DFT results

1. Ir (space group Fm-3m), kink in the A step (close-packed, with a square microfacet) on the (111) surface, unreconstructed, from the vicinal (659) surface with kinks 9.5 Å apart and terraces 8.9 Å wide, mean over the Ir atoms with 7 neighbours within 3.25 Å: PBEsol outward relaxation perpendicular to the vicinal surface relative to the bulk-terminated position -0.15 Å, average relative bond-length change Δd/d_bulk -2.4 %, occupied d-band center relative to the Fermi level -2.89 eV
2. the reaction Cu(hfac)(vtms)* → Cu(vtms)* + hfac* on Al-terminated θ-CuAl2(001) precovered with 1.6 CH3CH(CH2)CH3 per nm², 1.83 nm² cell, hfac: hexafluoroacetylacetonate, vtms: vinyltrimethylsilane, SiC5H12: rev-vdW-DF2 (remark: this method missed its lab check on clean surfaces' barriers; the layer has a lower arrangement that the search missed; the clean surface's value is doubtful) change in transition-state energy from the clean surface, with both energies relative to the gas -0.14 eV
3. zinc-blende AlP (space group F-43m), F on P's site, neutral, F relaxed off the site, like an interstitial beside a vacancy: PBEsol (partly with r2SCAN force constants) + T-matrix (remark: not checked against measurements) minimum resonant phonon-scattering frequency, sharp or broad, from the phase shifts δ(ω) 2.5 THz
4. magnesium oxide (space group Fm-3m), B_{Mg}-Ti_{Mg} complex, charge -1, spin 1, about Cs symmetry, nucleus: O with 4 Mg at 1.89 to 2.09 Å and 1 Ti at 2.08 Å, 2.08 Å from the atom with the most spin: HSE06 a_iso(¹⁷O) 11.5 MHz, anisotropic ¹⁷O hyperfine coupling constant b (A∥ = a + 2b) 1.42 MHz, nuclear quadrupole coupling constant of ¹⁷O 3.76 MHz, asymmetry of the EFG tensor 0.12, Voronoi spin population of the atom -0.005 electrons, s contribution to the site's PAW-sphere spin magnetisation -0.003 electrons
5. HfZrO4 (space group Pc), La on Zr's site next to Y on Zr's site, polar orthorhombic phase, Hf and Zr in alternate (001) planes, charge 0, atom: Y with 8 O at 2.11 to 3.06 Å, part of the defect: PBEsol ΔSCF on r2SCAN geometries (remark: such values missed their lab check, which had only other elements) Y 3d core-level shift with respect to Y_Hf in the -1 charge state 0.24 eV
6. Si-Si bond oxidation intermediate of SiH(SiH3)2-SiH3 (cluster model of Si) with HO2⁻ in aqueous solution, 1 further explicit water, etchant at 1 mol/L, multistep oxidation; at this point: with the bond whole: B3LYP-D4/C-PCM Si–Si distance to the leaving group 2.381 Å
7. the reaction Ni(dmap)* + H* → Ni* + Hdmap* on Ni/Si-terminated NiSi(010) (axes b < a < c), Hdmap: 1-dimethylamino-2-propanol, dmap: 1-dimethylamino-2-propoxide: harmonic transition-state theory on r2SCAN+rVV10//rev-vdW-DF2 (remark: the same calculation in rev-vdW-DF2 missed its lab check on barriers; only an estimate, as no saddle converged) log10 of the forward rate constant in site⁻¹ s⁻¹ at 200 °C and unit coverages -8.5, log10 of the forward rate constant in site⁻¹ s⁻¹ at 300 °C and unit coverages -4.6, log10 of the forward rate constant in site⁻¹ s⁻¹ at 400 °C and unit coverages -1.9, log10 of the reverse rate constant in s⁻¹ at 300 °C, per site at unit coverages 10.9
8. cleavage of AlH(CH3)2* into Al(CH3)2* + H* on a RuAl(100) slab terminated by Al and pre-covered by 2.5 acac per nm², 1.61 nm² cell, acac: acetylacetonate: r2SCAN+rVV10//rev-vdW-DF2 (remark: the same calculation in rev-vdW-DF2 missed its lab check on clean surfaces' barriers; the barrier may be too high, as the path starts above the reactants' lowest state; the layer rearranges into a higher form than its reference, and a lower one may exist; the clean surface's cell may differ in width) change in transition-state energy from the clean surface, with both energies relative to the gas 0.82 eV